First-principles data

AsLiO4Zn (I-4) by DFT (PBE) → harmonic mean of the directional hole effective masses 3.362 m₀